Calculated properties

optB88-vdW predicts that a sheet of ZrSeTe has a DOS within ~0.2 eV of E<sub>F</sub> of 0.193 states/eV per atom.
DFT-PBE predicts that TeMoO6 [P4/mmm] (remark: doubtful) has a DOS within ~0.2 eV of E<sub>F</sub> of 0.151 states/eV per atom.
DFT-PBEsol predicts that a sheet of MoReSe<sub>4</sub> (-1.5% biaxial strain in its plane) has a DOS within ~0.2 eV of E<sub>F</sub> of 0.391 states/eV per atom, an energy relative to the unstrained structure of 5.217 meV atom⁻¹ and a mean normal membrane stress (tension positive) of -1.917 N/m.
rSCAN predicts that Sb2B3N5 [R3m] (on the lattice of In2B3N5) has a DOS within ~0.2 eV of E<sub>F</sub> of 0.179 states/eV per atom.
DFT-PBE gives HgSnS<sub>2</sub> [P-6m2, #187] a DOS within ~0.2 eV of E<sub>F</sub> of 0.171 states/eV per atom.
DFT-PBE predicts that ReNBr [P-6m2] has a DOS within ~0.2 eV of E<sub>F</sub> of 0.645 states/eV per atom.
LAK gives PdAgCuBi [P3m1, #156] a DOS within ~0.2 eV of E<sub>F</sub> of 0.360 states/eV per atom.
revPBE gives Mo<sub>3</sub>C<sub>2</sub>P [R32, #155] (+2% biaxial strain in the (0001) plane, other dimensions held) a DOS within ~0.2 eV of E<sub>F</sub> of 0.292 states/eV per atom.